Calculated properties

the reaction Ru(C6H6)(chd)(g) + 6 N2H4(g) → Ru(s) + 12 HCN(g) + 13 H2(g), chd: 1,3-cyclohexadiene
functional: RPBE//rev-vdW-DF2
remark: this method missed its lab check, putting depositions too far uphill
reaction energy without zero-point or thermal corrections: 11.00 eV
reaction Gibbs energy at 200 °C with all gaseous species at partial pressures of 1 bar: -4.90 eV
reaction Gibbs energy at 300 °C with all gaseous species at partial pressures of 1 bar: -7.45 eV
reaction Gibbs energy at 400 °C with all gaseous species at partial pressures of 1 bar: -10.05 eV